First-principles data

When a surface Mo atom (bonded to H and 10 Mo, and to Ga of the adsorbate; 0.1 Å above the adsorbate-free surface's top heavy atom) beside intact adsorbed GaEt3 on clean (110) surface of molybdenum (coverage 0.89 × 10¹⁴ cm⁻²) is calculated with r2SCAN+rVV10 (remark: at best metastable, as a reacted form is lower), the Mo–H bond length is 2.14 Å, the Mo-Mo bond length (min) is 2.71 Å, the length of the longest molybdenum–molybdenum bond is 3.24 Å and the distance from surface Mo to the bonded Ga atom of the adsorbate is 2.74 Å.